Computed values

| compound | space group | system | theory | remark | result |
|---|---|---|---|---|---|
| AuHS | Aem2 | neutral Au vacancy, 48-atom cell, from the pure elements | r2SCAN+D3(BJ) | doubtful | formation energy 0.99 eV |
| Co2AlSi2 | P-3m1, #164 | Pd on the Al site (Pd(Al)), sublattice concentration 1/6 | r2SCAN | - | lattice constant a 3.918 Å; lattice constant c 4.580 Å; mean distance from the doped site to its 6 nearest neighbours 2.437 Å; change in volume per atom 1.205 % |
| AgIn4(100) | I4/m, #87 | t_film = 10.3 Å | PBEsol | - | mean distance to the nearest neighbour 2.954 Å; distance between the film's outermost nuclei 9.581 Å; shortest distance between two atoms 2.825 Å |
| PbI2 | P3m1, #156 | two-dimensional crystal, 2L | rVV10 | - | cleavage energy 0.26 J/m2 |
| Mn2AgAl3 | P4/mmm, #123 | neutral vacancy on the Al sublattice (V(Al)) (next to 4 Al and 8 Mn), 24-atom host supercell, chemical potentials taken from the elemental phases | PBEsol | - | formation energy 2.91 eV |
| Y4SeS2 | R-3m, #166 | Br on the S site (Br(S)), sublattice concentration 1/8 | HSE06 | - | substitution energy 2.52 eV |
| InGa3Al2N6 | P3m1, #156 | neutral vacancy on the N sublattice (V(N)) (site 4 of 6), 36 atoms per supercell | revTPSS | doubtful | net spin moment of the cell 0.007 μB; largest spin moment on one atom 0.001 μB |
| ordered Mg0.8Zn0.2In(001) | P-1, #2 | t_film = 13.5 Å | r2SCAN+D3(BJ)-ATM | doubtful | density of states within about 0.2 eV of the Fermi level 0.368 states/eV per atom |
| rock-salt TiC | Fm-3m | Rh substituting for Ti, 1 in 16 | PBEsol | - | density of states within about 0.4 eV of the Fermi level 0.245 states/eV per atom |
| Ir2BiSbSe2 | P21 | - | HSE06 | - | volume 20.3 Å³/atom |
| CuPS3 | P42/mnm, #136 | Pt on the Cu site (Pt(Cu)), Pt doping level: 25% | r2SCAN | - | net spin moment of the cell 1 μB; largest spin moment on one atom 0.358 μB |
| Zr3Pd5 | P4/mmm, #123 | - | PET-MAD-S 1.6 (machine-learned potential) | without LO-TO splitting | highest zone-center phonon 198 cm-1 |